With r²SCAN+U, we obtain for Ca2CoF7 [No. 62] a Co 3d PDOS per atom integrated over occupied states of 6.6, a centre of gravity of the occupied Co 3d states with respect to the top of the valence band of -4.11 eV, a F 2p PDOS per atom integrated over occupied states of 5.7 and a centre of gravity of the occupied F 2p states with respect to the top of the valence band of -1.80 eV. Calculations on Na3Li3MgCl8 [No. 166] with DFT (r2SCAN) yield a Cl 3p PDOS per atom integrated over occupied states of 5.8 and a centre of gravity of the occupied Cl 3p states with respect to the top of the valence band of -1.07 eV. Calculations on SrRh4In2Ge4 [No. 121] with DFT (r2SCAN) yield a Ge 4s PDOS per atom integrated over occupied states of 1.4, a centroid of the occupied Ge 4s PDOS (E_F = 0) of -8.78 eV, a Ge 4p PDOS per atom integrated over occupied states of 2.7 and a centroid of the occupied Ge 4p PDOS (E_F = 0) of -3.25 eV. Calculations on C11H15NO2 [No. 4] with r²SCAN+rVV10 yield a N 2p PDOS per atom integrated over occupied states of 3.7 and a centre of gravity of the occupied N 2p states with respect to the top of the valence band of -5.47 eV. Calculations on Y2Pt2Ga3 [C2/m] with DFT (r2SCAN) yield a Ga 4p PDOS per atom integrated over occupied states of 2.3 and a centroid of the occupied Ga 4p PDOS (E_F = 0) of -3.31 eV. Calculations on VHP2O7 [No. 4] with r²SCAN+U yield a V 3d PDOS per atom integrated over occupied states of 3.0, a centre of gravity of the occupied V 3d states with respect to the top of the valence band of -2.34 eV, a H 1s PDOS per atom integrated over occupied states of 0.3, a centre of gravity of the occupied H 1s states with respect to the top of the valence band of -9.75 eV, a P 3p PDOS per atom integrated over occupied states of 1.1 and a centre of gravity of the occupied P 3p states with respect to the top of the valence band of -7.31 eV. With DFT (r2SCAN), we obtain for CuNbS3 [No. 62] a Cu 3d PDOS per atom integrated over occupied states of 9.6, a centre of gravity of the occupied Cu 3d states with respect to the top of the valence band of -2.58 eV, a Nb 4d PDOS per atom integrated over occupied states of 3.9, a S 3p PDOS per atom integrated over occupied states of 4.5 and a centre of gravity of the occupied S 3p states with respect to the top of the valence band of -3.16 eV. With DFT (r2SCAN), we obtain for ordered Ga0.8125Al0.1875 [No. 1] a Ga 4s PDOS per atom integrated over occupied states of 1.2, a centroid of the occupied Ga 4s PDOS (E_F = 0) of -5.72 eV, a Ga 4p PDOS per atom integrated over occupied states of 1.9, a centroid of the occupied Ga 4p PDOS (E_F = 0) of -4.20 eV, an Al 3p PDOS per atom integrated over occupied states of 1.8 and a centroid of the occupied Al 3p PDOS (E_F = 0) of -4.70 eV.